[DFT (LDA)] Ba4Sn3GeO12 (space group P1, #1) (remark: doubtful: it includes the strain energy of another functional's geometry): ΔH_mix relative to BaGeO3 (P212121) and BaSnO3 (P212121) = 7.331 meV/atom
[r²SCAN+rVV10] NiCl2 (space group P63mc), sheet, 3 layers: energy of cleavage = 0.25 J m-2
[DFT (r2SCAN)] Mo2Al (space group P-3m1, #164), neutral Mo-site vacancy, 27-atom supercell: mean outward NN displacement Δr around the defect = -0.008 angstrom, max. displacement of host atoms = 0.090 angstrom
[DD-RSH-CAM] thallium(III) selenide (space group P-1, #2), As incorporated on the Se sublattice (site 2 of 2), 1 out of 18 (remark: doubtful): calculated max. energy gap near EF = 0.287 eV, calculated highest occupied to lowest unoccupied eigenvalue gap = 0.287 eV
[DFT (r2SCAN)] NaAlSe2 (space group I-42d), (110) surface, 9.4 Å film: calculated bandgap energy = 3.25 eV
[PET-OMAD-S (machine-learned potential)] TaNb4Se2S2 (space group C2/m), Br substituting for S, 1 in 6: substitution energy = 2.07 eV
[DFT (PBEsol)] Pb2HgS3(100) slab (space group C2/m, #12), 12.0-Å-thick slab: electron affinity = 3.53 eV
[hybrid DFT (HSE06)] Cd2ZnSeTe2 (space group P3m1), Sb substituting for Se (next to 3 Cd and 1 Zn), 1 in 6: calculated max. energy gap near EF = 1.236 eV, calculated highest occupied to lowest unoccupied eigenvalue gap = 0.000 eV
[PET-OMAD-S+D3(BJ) (machine-learned potential)] rhombohedral bismuth telluride, I incorporated on the Te sublattice (3-fold site), 1 out of 21: substitution energy = -0.55 eV
[hybrid DFT (HSE06)] CdZn4Se2Te3 (space group Cm), Bi substituting for Te (next to 3 Cd and 1 Zn), 1 in 9: calculated highest occupied to lowest unoccupied eigenvalue gap = 0.000 eV
[hybrid DFT (HSE06)] BaNi2Si(10-10) slab (space group R-3m, #166), 11.6-Å-thick slab: density of states N(E) averaged over approximately EF ± 0.2 eV = 0.463 states/eV per atom
[DFT (PBEsol)] Sr2In3Bi2 (space group C2/m, #12): K0 = 36 GPa
[DD-r²SCANH] Ga3Al5As8 (space group Pmm2): calculated max. energy gap near EF = 2.251 eV, calculated highest occupied to lowest unoccupied eigenvalue gap = 2.251 eV
[DFT (r2SCAN)] Sr2Hf3S8 (space group C2/m, #12), Cl incorporated on the S sublattice (site 1 of 3), 1 out of 16: substitution energy = 0.45 eV
[DFT (r2SCAN)] MgAuCu2 (space group P4/mmm, #123), neutral Au-site vacancy, relative to the pure elements, supercell of 32 atoms: defect formation enthalpy ΔHf = 1.57 eV
[hybrid DFT (HSE06)] CaRh2Si2(100) slab (space group I4/mmm, #139), 8.1-Å-thick slab: work function = 4.16 eV
[DFT (r2SCAN)] Mn2Ta2O7 (space group C2/m, #12), vanadium incorporated on the Ta sublattice, 1 out of 6 (remark: not the ground state): a-axis length = 6.577 angstrom, cell length b = 8.916 angstrom, c = 5.311 angstrom, average distance from the dopant site to its 4 nearest neighbors = 1.744 angstrom, change in average atomic volume = -2.051 %
[PET-MAD-S 1.6 (machine-learned potential)] Ti2Ta2Nb2C3 (space group C2/m) (remark: doubtful: it relaxed to a cell whose proportions differ from the given one's by over 8%): ΔHf = -0.73 eV/atom
[DFT (PBEsol)] KIn2ClBr2 (space group I4/mmm): median of the energy distribution of optical transitions = 4.281 eV
[PBEsol+DMFT] HfV6P4 (space group P-6m2, #187), neutral Hf on the vanadium site (4-fold site), 33-atom supercell: maximum long-time d-shell magnetic moment in the paramagnetic phase = 0.341 Bohr magnetons, max. d-shell μ_inst = 1.862 Bohr magnetons
[PET-OMat-S (machine-learned potential)] Sn3Ge2SiC2 (space group Pm, #6): ΔHf = 0.62 eV/atom
[DFT (r2SCAN)] TaFe2Al (space group P4/mmm, #123), Sn incorporated on the Al sublattice, 1 out of 8: a-axis length = 4.134 angstrom, c = 3.008 angstrom, average distance from the dopant site to its 8 nearest neighbors = 2.593 angstrom, change in average atomic volume = 1.377 %
[r²SCAN+D3(BJ)] Cu7Al (space group Fm-3m, #225), neutral Al-site vacancy, Al-rich limit, 32-atom supercell: defect formation enthalpy ΔHf = 2.22 eV
[PBEsol+DMFT] Ni2PtF8 (space group C2/m) (remark: not the ground state): maximum long-time d-shell magnetic moment in the paramagnetic phase = 1.927 Bohr magnetons, max. d-shell μ_inst = 1.947 Bohr magnetons